Computed values

crystal; method; remark; log10 of the rate constant in cm³ molecule⁻¹ s⁻¹ (100 °C, high-pressure limit); log10 of the rate constant in cm³ molecule⁻¹ s⁻¹ (200 °C, high-pressure limit); log10 of the rate constant in cm³ molecule⁻¹ s⁻¹ (300 °C, high-pressure limit); log10 of the rate constant in cm³ molecule⁻¹ s⁻¹ (400 °C, high-pressure limit)
gas-phase reaction Nb(CH3O)2Cl3 + CH3OH → Nb(CH3O)3Cl2 + HCl; transition-state theory with Eckart tunneling on ωB97M-V//ωB97X-D3(BJ); this method missed its lab check on rates; -14.2; -14.3; -14.3; -14.2
gas-phase ligand exchange TaH3Cp2 + Al(CH3)3 → TaH3(CH3)Cp + Al(CH3)2Cp; transition-state theory with Eckart tunneling on r²SCAN-D4//ωB97X-D3(BJ); not checked against measurements; -36.9; -32.4; -29.4; -27.3